Computed values

ωB97X predicts that cinnabar CdTe (remark: doubtful) has a computed band gap of 5.47 eV. Measurements on CdTe (cubic, F-43m) find a band gap of 1.44 eV (direct).
r2SCAN gives Zr₂CrMnCo₂ (Cmcm) (+1.5% biaxial strain in the (100) plane) (remark: doubtful: it relaxed to a cell whose proportions differ from the given one's by over 8%) a computed band gap of 0.00 eV.
r2SCAN predicts that TiAl₇ (Fm3̄m) (+2% biaxial strain in the (001) plane) has a computed band gap of 0.00 eV.
LDA gives CaMgSn₂P₄ (I4̄) a computed band gap of 1.13 eV.